DFT results

compound & space group & system & method & density of states within about 0.4 eV of the Fermi level [states/eV per atom] \\
\hline
BaHg$_{2}$ & Imma & gold incorporated on the mercury sublattice (Au$_{\mathrm{Hg}}$), substituted fraction x = 1/16 & LDA & 0.564 \\
CaSi3 & I4/mmm & - & HSE & 0.281 \\
La$_{3}$In$_{3}$Ga & P-1 & neutral gallium vacancy (V$_{\mathrm{Ga}}$), 28 atoms per supercell & r2SCAN+rVV10 & 0.851 \\
Sc$_{3}$NiCu$_{2}$ & Cmmm & neutral antisite scandium on the nickel sublattice (Sc$_{\mathrm{Ni}}$), 24 atoms per supercell & EV93 & 0.839 \\